Computed values

crystal & space group & system & functional & remark & result \\
\hline
Rh3Te8 & R-3, rhombohedral & Br_{Te} defect (4-fold site), 1 of 24 replaced & HSE06 & - & density of states within about 0.4 eV of the Fermi level 0.201 states/eV per atom \\
WMo & P4/nmm & (100) surface, 6.7 Å film & r2SCAN+SOC & - & work function 4.81 eV \\
N2STi2 & P63/mmc, hexagonal & - & PBEsol & - & density of states within about 0.4 eV of the Fermi level 0.059 states/eV per atom \\
CaZnO2 & Pnma & Ag substituting for Ca, 1 in 8 & LDA & - & net spin moment of the cell 0.986 μB; largest spin moment on one atom 0.312 μB \\
AlMo4Nb2Ti & R-3m, rhombohedral & (10-10) face, 3.9-Å-thick slab & HSE06 & - & density of states within about 0.2 eV of the Fermi level 0.696 states/eV per atom \\
scheelite-type yttrium orthovanadate & - & P_{O} defect, 1 of 16 replaced & r2SCAN+rVV10 & - & net spin moment of the cell 1 μB; largest spin moment on one atom 0.367 μB \\
HfZrZn2Ga4 & I4/mmm & - & r2SCAN-L & - & volume 16.4 Å³/atom \\
AuH3Ti3 & Pm-3n, cubic & C_{i}[0] defect, 28-site supercell & HSE06 & - & density of states within about 0.4 eV of the Fermi level 0.286 states/eV per atom \\
Ba2CuPPd6 & R-3m, rhombohedral & (10-10) face, 7.8-Å-thick slab & r2SCAN & - & surface energy 0.95 J/m2 \\
Ga2In2Se5Te & Cm, monoclinic & sheet, 1-layer slab & HSE06+D3(BJ) & - & calculated band gap 1.21 eV \\
americium oxychloride (AmOCl) & P4/nmm, tetragonal & (100) face, 7.9-Å-thick slab & HSE06 & doubtful: it includes the strain energy of another functional's geometry & surface energy 0.63 J/m2 \\
Sb2Se2Te & R3m, rhombohedral & - & DSH & - & calculated widest gap near the Fermi level 0.600 eV; calculated gap between filled and empty levels 0.600 eV \\
Co4In4Sn2BiSb & Pm & - & LDA & - & density of states within about 0.4 eV of the Fermi level 0.765 states/eV per atom \\
Hf3N8Ti2Zr3 & Cm, monoclinic & Zr_{Ti}[0] defect (site 2 of 2), 48-site supercell & r2SCAN+D3(BJ)-ATM & - & density of states within about 0.4 eV of the Fermi level 0.346 states/eV per atom \\
LuScTa2O8 & P2 & Zr substituting for Ta (site 2 of 2), 1 in 4 & r2SCAN & - & substitution energy 1.49 eV \\
AuPSr & P-6m2, hexagonal & (11-20) face, 6.4-Å-thick slab & LDA & doubtful: it includes the strain energy of another functional's geometry & surface energy 1.20 J/m2 \\